We ran DFT-PBEsol on the band of the rock of CH3 bonded to Si (mixed with the antisymmetric Si-C stretch of CH3 bonded to Si; the 3rd highest in wavenumber of 3 such; 3 modes per cell) at the reacting site after the step O-H* + SiMe3(NMe2) → O-SiMe3* + HNMe2 on germanium (100)-(2×1) surface with one OH group and one hydrogen atom per dimer and the groups lined up on one side of the row (lateral cell size 1.3 nm²) (remark: the product may have lower forms) and found that its intensity-weighted harmonic frequency ΣI_iω_i/ΣI_i is 662 1/cm.

When the band of the rock of CH3 bonded to Si (mixed with the rock of NH2 bonded to Al; the 2nd highest in wavenumber of 3 such; 2 modes per cell) at the reacting site after the step N-H* + SiMe3(NMe2) → N-SiMe3* + HNMe2 on NH$_2$/H-terminated AlN(10$\bar{1}$0) (one NH$_2$ on each surface Al, one H on each surface N) (lateral cell size 0.9 nm²) is calculated with DFT-PBEsol (remark: the product may have lower forms), the intensity-weighted harmonic frequency ΣI_iω_i/ΣI_i is 730 1/cm.

When the band of the Hf-O stretch of O bonded to Hf and Si (mixed with the motion of the slab's own bonds; Si-O stretch of O bonded to Hf and Si; one mode per cell) at the reacting site after the step O-H* + HfCl4 → O-HfCl3* + HCl on silicon (100)-(2×1) surface with one OH group and one hydrogen atom per dimer and the groups lined up on one side of the row (lateral cell size 1.2 nm²) is calculated with DFT-PBEsol (remark: the product may have lower forms; less sure, as it couples to atoms that were held), the harmonic wavenumber is 471 1/cm.

We ran RPBE at r2SCAN's lattice on the F-H pair (F$_\text{i}$–H$_\text{i}$) in monoclinic HfO$_2$ (charge +1, C1 symmetry, local vibrational mode: the 2nd highest of 3, a bend or wag of H across its bond to O) and found that its harmonic wavenumber is 888 1/cm.